{"formula": "Zr6AuBi2", "sg": "P-62m", "xc": "SevenNet-0 (machine-learned potential)", "remark": "without LO-TO splitting", "top optical phonon [cm⁻¹]": 169}
{"formula": "FeMn2Si2", "sg": "Immm", "case": "on the lattice of FeTi2Si2", "xc": "TM", "net moment [μB per atom]": 1.45}
{"formula": "CsRbPdC2", "sg": "P3m1", "xc": "r2SCAN+rVV10", "mean electron mass [electron masses]": 0.53}
{"formula": "benitoite-type BaSi4O9", "xc": "DFT-PBEsol", "elastic constant C33 [GPa]": 292.4, "elastic constant C44 [GPa]": 69.82, "Poisson's ratio (Hill average)": 0.270, "longitudinal speed of sound in a polycrystal [km/s]": 7.979, "transverse speed of sound in a polycrystal [km/s]": 4.477, "elastic Debye temperature [K]": 642.1}
{"formula": "C6H6O4", "sg": "P21", "case": "at 4 GPa", "xc": "r2SCANh", "computed smallest direct gap [eV]": 4.097}
{"formula": "RbHgBr3", "sg": "Pm-3m", "xc": "DFT (LDA)", "density of states within about 0.2 eV of the Fermi level [states/eV per atom]": 0.179}
{"formula": "MnSiAl2", "sg": "I4/mmm", "xc": "hybrid DFT (HSE06)", "computed band gap [eV]": 0.00}
{"formula": "ordered Hf0.5Ti0.5S0.5SeTe0.5", "sg": "Pm", "case": "[001], [010] shear strain component = +2.25%", "xc": "SCAN+rVV10", "remark": "doubtful: the cells may differ in a second way, such as a distortion that only some of them made, so their differences needn't come from the stated change", "density of states within about 0.2 eV of the Fermi level [states/eV per atom]": 0.096}
{"formula": "In5GaAl2N2P6", "sg": "Cm", "case": "-2% uniaxial strain along [001]", "xc": "DFT (r2SCAN)", "lattice constant a [Å]": 25.68, "lattice constant b [Å]": 3.927, "lattice constant c [Å]": 6.629, "density [g/cm³]": 4.542, "mean distance to the nearest neighbour [Å]": 2.286, "shortest distance from In to its first shell of neighbours [Å]": 2.167}
{"formula": "Ba2MgAs2", "sg": "Cmc21", "xc": "r2SCAN0", "computed band gap [eV]": 2.34}
{"formula": "Zr2GeC MAX phase", "xc": "hybrid DFT (HSE06)", "remark": "without LO-TO splitting", "top optical phonon [cm⁻¹]": 579}
{"formula": "Mo3RuIrPt", "sg": "Amm2", "case": "at p = 16 GPa", "xc": "DFT (r2SCAN)", "computed band gap [eV]": 0.00}
{"formula": "SrHfPb2O6", "sg": "F-43m", "xc": "DFT-PBEsol", "mean electron mass [electron masses]": 0.36}
{"formula": "Bi2Au2Sn", "sg": "P3m1", "xc": "MACE-MPA-0 (machine-learned potential)", "remark": "doubtful: it relaxed to a cell whose proportions differ from the given one's by over 8%", "lowest optical phonon at the zone centre (negative if imaginary) [cm⁻¹]": 38.81}
{"formula": "ordered AgI2Br0.5Cl0.5", "sg": "Pm", "xc": "DFT (r2SCAN)", "energy of formation [eV per atom]": -0.40}
{"formula": "C5H4N2O2", "sg": "P21/m", "case": "under uniaxial strain of -3% in the [010] direction, other dimensions fixed", "xc": "DFT (LDA)", "computed band gap [eV]": 2.65}
{"formula": "BiNbO4", "sg": "Cmc21", "case": "uniaxially strained by -1% along [010]", "measured": "unstrained BiNbO4 (phase not stated): band gap = 3.5 eV", "xc": "hybrid DFT (HSE06)", "computed band gap [eV]": 3.61}
{"formula": "BaSbAs2", "sg": "C2/m", "xc": "DFT (LDA)", "computed band gap [eV]": 0.00}
{"formula": "AlZn2SbO6", "sg": "R3", "xc": "optB88-vdW", "volume [Å³ per atom]": 10.6}
{"formula": "1T-HfTe2", "sg": "P-3m1", "case": "+1.6% uniaxial strain along [11-20]", "xc": "r2SCAN+D3(BJ)", "density of states within about 0.2 eV of the Fermi level [states/eV per atom]": 0.144, "energy relative to the unstrained cell [meV/atom]": 1.725, "uniaxial stress, positive in tension [GPa]": 1.165}
{"formula": "NaCdI3", "sg": "R-3", "xc": "PBEsol+D3(BJ)", "remark": "doubtful", "hole mass (harmonic mean over directions) [m_e]": 1.057}
{"formula": "Pt3In7", "sg": "Im-3m", "xc": "DFT-PBEsol", "energy of formation [eV per atom]": -0.44}
{"formula": "C18Br2F10N2S2", "sg": "P21/c", "case": "at p = 2 GPa", "xc": "HSE06+D3", "longest distance from F to its first shell of neighbours [Å]": 1.335, "change in volume [%]": -11.92}
{"formula": "BaAu4Se3", "sg": "Cmcm", "xc": "MACE-MPA-0 (machine-learned potential)", "volume [Å³ per atom]": 24.7}
{"formula": "RbLiSiF6", "sg": "P312", "xc": "evGW@r2SCAN", "computed band gap [eV]": 12.80}
{"formula": "PbCdSn4Se6", "sg": "P2/m", "case": "at p = 6 GPa", "xc": "mBEEF", "volume [Å³ per atom]": 24.5}
{"formula": "Sr2Ti2As2OF2", "sg": "I4/mmm", "xc": "DFT-PBEsol", "volume [Å³ per atom]": 17.3}
{"formula": "LiSr2AgO4", "sg": "P4/mmm", "xc": "WC", "mean electron mass [electron masses]": 0.99}
{"formula": "C6H6N2O4Se", "sg": "Cc", "xc": "DFT (LDA)", "remark": "doubtful: it includes the strain energy of another functional's geometry", "energy of formation [eV per atom]": -0.21}
{"formula": "Ni3PtAg5", "sg": "Imm2", "case": "NSP calculation", "xc": "vdW-DF-C09", "computed band gap [eV]": 0.00}
{"formula": "Cu2MgSiSSe3", "sg": "Cm", "case": "on the lattice of Cu2MnSiSSe3", "xc": "DFT (LDA)", "computed smallest direct gap [eV]": 0.943}
{"formula": "Sc4IrCu2Zn", "sg": "R-3m", "xc": "r2SCAN+SOC", "remark": "doubtful: it includes the strain energy of another functional's geometry", "energy of formation [eV per atom]": -0.56}